DFT results

crystal, case, theory, d(Co–C) at the transition state for the bond being cleaved [Å], "transition-state imaginary-mode wavenumber with immobile slab atoms, sign dropped [cm-1]", transition-state net Bader charge of the adsorbate [e], change in forward activation energy on including zero-point energy [eV]
Co(CO)3(NO)* ⟶ Co(CO)2(NO)* + CO* on Al/Co-terminated CoAl(110) with an H areal density of 4.4 atoms per nm², in-plane cell area 0.91 nm², rev-vdW-DF2, 1.96, 32, -1.51, 0.01